DFT results

ordered ZnSe₀.₂₅S₀.₇₅ in P4̄3m, P(Se) defect, alloy with an ordered atomic arrangement by r2SCAN → nearest-neighbour P–Zn distance, charge state 0 2.31 Å, off-center displacement of P (charge state 0) 0.03 Å